DFT results

According to r²SCAN, a neutral interstitial carbon atom in cubic RuV$_{15}$ (space group Pm$\bar{3}$m) (Ru-rich limit, 32-atom supercell) has a formation energy of -0.93 eV.